Task: estimate the mBEEF result for WPt2Cu [P4/mmm].
Answer: DOS within ~0.2 eV of EF 0.427 states/eV per atom and average Fermi velocity 5.969 10⁵ m/s

Q: What does r2SCAN meta-GGA give for AlBNP [#26] ((001) in-plane biaxial strain of +1%)?
A: The volume is 11.7 Å^3/atom.